Calculated properties

Zr5Nb3 (P4/mmm, no. 123) was studied in r²SCAN+D3(BJ)-ATM, where its near-Fermi-level density of states (DOS, window half-width ≈ 0.2 eV) equals 1.681 states/eV per atom. Within vdW-DF3-opt1, Pt3TeS2Se3 (Cm, no. 8) (under uniaxial strain of -1% in the [010] direction) is found to have a near-Fermi-level density of states (DOS, window half-width ≈ 0.2 eV) of 0.156 states/eV per atom. NiLi7 (Fm-3m, no. 225) was studied in HISS (remark: doubtful: a missing or small moment may come from starting with too little spin, or none), where its near-Fermi-level density of states (DOS, window half-width ≈ 0.2 eV) equals 0.362 states/eV per atom. Ti2Si (I4/mcm, no. 140) was studied in WC, where its near-Fermi-level density of states (DOS, window half-width ≈ 0.2 eV) equals 0.515 states/eV per atom.